DFT results

NpRb₃F₈ (space group I4/mmm, tetragonal), 237Np Mössbauer spectroscopy by r²SCAN → isomer shift against NpAl2 (Np) -35 mm/s
NpTh₂Rb₃N₆ (space group C2/m, monoclinic) by HSE → calculated band gap 2.12 eV
TiCrN (space group P4/nmm, tetragonal) by r²SCAN → states at the Fermi level per eV per atom of its element (Cr 3d) 0.21, states at the Fermi level per eV per atom of its element (Ti 3d) 0.44, states at the Fermi level per eV per atom of its element (N 2p) 0.051
NpTlF₅ (space group Immm, orthorhombic) by r2SCAN shifted to the HSE06 gap → refractive index at long wavelengths 1.49, electronic permittivity 2.23, refractive index at 589 nm 1.51, birefringence at long wavelengths 0.052, birefringence at 589 nm 0.055, Abbe number 53
Sc2CrFe3 (space group P63/mmc) by r²SCAN → calculated band gap 0.00 eV
Sn₂YSe₄ (space group Cmcm, orthorhombic) by r2SCAN+rVV10 → mean Bader basin volume (Y) 16.2 Å³, mean Bader basin volume (Sn) 20.9 Å³, mean Bader basin volume (Se) 31.4 Å³
Rh₉Co₂Fe (space group P4/mmm, tetragonal) by r²SCAN → magnetic moment 1.00 μB/atom
GaPt₄Sc₂Si (space group Amm2, orthorhombic) by r²SCAN → electrons per atom (filled shells, Ga 4p) 2.4, band centre from the Fermi level (filled shells, Ga 4p) -3.89 eV, electrons per atom (filled shells, Si 3p) 2.9, band centre from the Fermi level (filled shells, Si 3p) -4.66 eV
Ba2Ta5O9 (space group P4/mmm) by r²SCAN → formation energy -2.83 eV/atom
GaNi₂Hf₂ (space group Cmmm, orthorhombic) by r²SCAN → plasma frequency 4.66 eV, rms Fermi velocity 4.71 ×10⁵ m/s, resistivity times mean free path 11.3 ×10⁻¹⁶ Ω m², lowest plasma frequency 3.22 eV, highest plasma frequency 5.93 eV, resistivity times mean free path along best axis 7.37 ×10⁻¹⁶ Ω m²
Ga₃AuLa₂ (space group Fmmm, orthorhombic) by r²SCAN → electrons per atom (filled shells, Ga 4s) 1.1, band centre from the Fermi level (filled shells, Ga 4s) -6.46 eV, electrons per atom (filled shells, Ga 4p) 2.3, band centre from the Fermi level (filled shells, Ga 4p) -2.15 eV
thallium dihydrogen arsenate (space group Fdd2, orthorhombic) by r²SCAN → distance to the next valence band 0.00 eV
CuMg₂As₂O₈ (space group P1̄, triclinic) by HSE → calculated least direct gap 4.29 eV
ZnIr₄Ca₂P₃ (space group P4̄m2, tetragonal) by r²SCAN → field gradient Vzz (Ca) 1.34 ×10²¹ V/m², field gradient's asymmetry (Ca) 0.12, quadrupole coupling size (Ca) 1.32 MHz, highest NQR line (Ca) 0.282 MHz, field gradient Vzz (Zn) -0.13 ×10²¹ V/m², field gradient's asymmetry (Zn) 0.00
Zr₅Ge₂Sb (space group I4/mcm, tetragonal) by r²SCAN → unscreened plasma energy of free electrons 2.40 eV, least unscreened plasma energy over polarisations 2.10 eV, lowest plasmon 17.23 eV, sunlight absorbed by an opaque piece 49 %, daylight through a 10 nm film 29 %, width of hyperbolic range 0.00 eV
Ga₂FeTa₆ (space group P6̄2m, hexagonal) by r²SCAN → formation energy -0.20 eV/atom